DFT results

Crystal  Symmetry  Case  Functional  r2SCAN rms vibrational amplitude of Nb per Cartesian direction at 298 K [Å]
B₂Nb₃  P4/mbm  element: Nb  r2SCAN, harmonic  0.046